DFT results

| crystal | symmetry | case | theory | remark | result |
|---|---|---|---|---|---|
| gas-phase dissociative electron attachment e⁻ + Zr(OiPr)3 → Zr(OiPr)2⁻ + OiPr | - | - | PBE0-D3(BJ)//ωB97X-D3(BJ) | not checked against measurements | thermochemical reaction threshold ΔE(0 K) 4.57 eV |
| the reaction SiCH3* + H* → CH4* + Si* on Ir(111) | - | - | harmonic transition-state theory on r2SCAN+rVV10//rev-vdW-DF2 | the same calculation in rev-vdW-DF2 missed its lab check on barriers | log10(kf/s⁻¹) at 200 °C, per site at unit coverages -11.4; log10(kf/s⁻¹) at 300 °C, per site at unit coverages -7.1; log10(kf/s⁻¹) at 400 °C, per site at unit coverages -4.1; base-10 logarithm of the per-site reverse rate constant in s⁻¹ at 300 °C and unit coverages 0.7 |
| zinc-blende GaP | F-43m | interstitial Ga, in its lowest form at each charge | HSE06 | not checked against measurements | CTL (+2/+1) referenced to the valence band edge, cell volume changed hydrostatically by -1.5% 0.521 eV; CTL (+2/+1) referenced to the valence band edge, cell volume changed hydrostatically by +1.5% 0.574 eV; defect level E(+2/+1) − Ev, (001) biaxial strain of -2% 0.431 eV; defect level E(+2/+1) − Ev, (001) biaxial strain of +2% 0.457 eV; defect level E(+2/+1) − Ev, uniaxially stressed along [110] to -1% strain 0.478 eV; defect level E(+2/+1) − Ev, uniaxially stressed along [110] to +1% strain 0.523 eV |
| gas-phase dissociative electron attachment e⁻ + guan → (CH3)2CHNCNCH(CH3)2 + NMe2⁻ | - | parent molecule: the neutral radical of the N,N'-diisopropyl-2-dimethylamidoguanidinato ligand | B2GP-PLYP-D3(BJ)//ωB97X-D3(BJ) | not checked against measurements | thermochemical reaction threshold ΔE(0 K) 0.10 eV |
| a C dangling bond (backed by three Si) near the interface of Al2O3 on 4H-SiC(0001) | - | 1.0 Å into the 4H-SiC from interface 2, the C face, (000-1), of 4H-SiC against Al2O3, total charge 0, reaction: among the atoms of C• + H2, a step that breaks C-H and Al-H and forms C-H, Al-H and Al-H | LC-ωPBE | one path at one site in one model; the dangling bond's spin starts on another atom; an end point may not be fully relaxed; the same calculation in HSE06 missed its lab check | final-state energy relative to the isolated neutral dangling bond and gas-phase H2 0.88 eV; reaction energy from isolated reactants to isolated products 0.21 eV |
| splitting of Ga(OH)F(H2O)-OGa(OH)2(H2O) (Ga2O3 model cluster) at the Ga–O bond by H2O2 (its O–O bond remaining unbroken) under aqueous conditions | - | 3 extra explicit H2O, [etchant] = 1 M, incoming ligand coordinates to the metal first | ωB97M-V/C-PCM//B3LYP-D4 | this method missed its lab check; includes the metal's uptake of water; the metal may hold too few waters; forms with a further bridge, which can be much lower, were left out | free energy of the pre-reaction complex with respect to the isolated reactants at 25 °C -9.5 kJ/mol; Gibbs free energy of the first transition state (Ga-O bond formation) relative to the separated reactants at 25 °C 5.9 kJ/mol; Gibbs free energy of the intermediate (bond intact, new non-water ligand on the metal) relative to the separated reactants at 25 °C -5.7 kJ/mol; Gibbs energy at 25 °C of the second transition state, where the gallium–oxygen bond breaks, referenced to infinitely separated reactants 26.5 kJ/mol; G_rel of the product complex (25 °C, reference: infinitely separated reactants) 12.3 kJ/mol |
| beryllium–mercury neutral-atom pair in isolation | - | lowest-energy state found, with respect to the isolated atoms | scalar-relativistic Hartree-Fock | not checked against measurements | interaction potential at an internuclear distance of 1 Å 48.38 eV; interaction potential at an internuclear distance of 1.1 Å 32.04 eV; interaction potential at an internuclear distance of 1.2 Å 21.71 eV; interaction potential at an internuclear distance of 1.3 Å 14.98 eV; interaction potential at an internuclear distance of 1.4 Å 10.48 eV; interaction potential at an internuclear distance of 1.5 Å 7.416 eV |
| hexagonal LaZnGa | P6_3/mmc | crystal structure from r2SCAN | r2SCAN | - | product of bulk resistivity and electron mean free path for current along a, with constant mean free path 28.5 ×10⁻¹⁶ Ω m²; ρλ along the c axis at constant λ 37.9 ×10⁻¹⁶ Ω m²; ρλ product (constant mean free path, from the direction-averaged conductivity) 31.1 ×10⁻¹⁶ Ω m² |